Simulation summary

r2SCAN+rVV10 predicts that a (4 0 -1)-oriented surface of LaCu2In2 in #12 has a surface formation energy of 1.03 J m-2.

r2SCAN predicts that a (10-11)-oriented surface of AlB2-type HfB2 has a vacuum work function of 4.28 eV. As measured, HfB2 (P6/mmm) has a work function of 3.85 eV.

r2SCAN+rVV10 predicts that Mg2TeS in #122 has a volume of 27.4 Å³/atom.

anisotropic Eliashberg theory in r2SCAN predicts that Ni2In3 in #164 has an anisotropic Migdal–Eliashberg critical temperature Tc (r²SCAN, SOC-corrected where applicable) of 0.0 K.

r2SCAN predicts that a (1 1 4)-oriented surface of NbMo3 in #71 has a surface formation energy of 3.15 J m-2.

r2SCAN+U predicts that Ba3Mn2O8 in #166 has a density ρ of 5.33 g/cm^3 and an E_compound − E_competing phases of 0 meV atom⁻¹. In experiments on Ba3Mn2O8 (R-3m), the density is 5.25 g/cm³.

r2SCAN+rVV10 predicts that Ca2ZnAsN in #11 has a rigidity modulus of 43 GPa and a Young's modulus E of 106 GPa.

r2SCAN, from the Fermi surface predicts that Mg2InSn3 in #65 has a directionally averaged Drude plasma energy of 7.32 eV.